Calculated properties

According to r2SCAN, the (001) surface plane of Fe3 In2 Mn4 (P-1, #2) has a surface energy per unit area of 1.50 J/m^2.

According to r2SCAN, the (011) surface plane of Ca4 N4 Ti1 (P-1, #2) has a surface energy per unit area of 1.17 J/m^2.

At the r2SCAN level, the (11-1) surface of CuGe2As3 (Cc) shows a surface energy per unit area of 0.71 J/m^2.

According to r2SCAN, the (101) surface plane of Hf1 W2 (I4/mmm, #139) has a surface energy per unit area of 2.87 J/m^2.

According to r2SCAN, the (110) surface plane of parascandolaite (potassium trifluoromagnesate) has a surface energy per unit area of 0.87 J/m^2.

At the r2SCAN level, the (103) surface of Ni13Zn3 (I4/mmm) shows a surface energy per unit area of 2.11 J/m^2.

According to r2SCAN, the (1-10) surface plane of F9 K2 Nb3 (P-1, #2) has a surface energy per unit area of 0.17 J/m^2.

According to r2SCAN, the (111) surface plane of Al2 Mg1 Zr1 (P4/mmm, #123) has a surface energy per unit area of 1.50 J/m^2.